First-principles data

| crystal | space group | method | calculated energy gap including spin-orbit interaction [eV] |
|---|---|---|---|
| Tl3Sc2VSe6 | No. 12 | r2SCAN+rVV10 | 0.00 |
| PtAgZn2 | Fm-3m | r²SCAN | 0.00 |
| W3CrB4 | Imm2 | r²SCAN | 0.00 |
| Mg2NiRuSb2 | No. 72 | HSE06 | 0.00 |
| Rb2BaBi2O7 | No. 139 | r²SCAN | 0.00 |
| Ir2GaAl | No. 225 | r²SCAN | 0.00 |
| HfCoAl3 | No. 62 | r²SCAN | 0.00 |
| MgIn2As2 | No. 194 | HSE06 | 0.00 |
| La3Au4In7 | No. 12 | r²SCAN | 0.00 |
| ZrAtBr2 | No. 40 | r2SCAN+rVV10 | 0.00 |
| BeHfTe | Cmcm | HSE06 | 0.00 |
| Y6Ir2Te3Se | C2/m | r2SCAN+rVV10 | 0.00 |
| Sr3Ni2Cu2Sb4 | No. 164 | HSE06 | 0.00 |
| Ni2AuSe4 | P-1 | r²SCAN | 0.00 |
| AgCuSn2Te4 | Fmm2 | HSE06 | 0.00 |
| U4Re7Si6 | No. 229 | r²SCAN | 0.00 |
| Ir2FeGa | No. 225 | r²SCAN | 0.00 |
| shandite (Ni3Pb2S2) | - | HSE06 | 0.00 |
| Nb4SiBi2 | No. 140 | r²SCAN | 0.00 |
| TiMnIrSn | No. 216 | r²SCAN | 0.00 |
| BaAu4Bi2 | I4/mmm | r2SCAN+rVV10 | 0.00 |
| CsKPo4 | No. 123 | r2SCAN+rVV10 | 0.00 |
| Sn5Sb | No. 191 | r²SCAN | 0.00 |
| Sc5Ir6Sn | No. 71 | r²SCAN | 0.00 |
| Y4SnN3 | P63/mmc | HSE06 | 0.00 |
| AgGa5Sn | No. 123 | r²SCAN | 0.00 |
| PtBeSi | No. 62 | HSE06 | 0.00 |
| Ca3Au3Al8 | C2/m | r²SCAN | 0.00 |
| Au3AlBi2 | No. 6 | r²SCAN | 0.00 |
| Sr2Pd4PtSn3 | P-4m2 | r²SCAN | 0.00 |
| Ta4V3Rh | No. 123 | r²SCAN | 0.00 |
| La3SbSe2 | No. 71 | r2SCAN+rVV10 | 0.00 |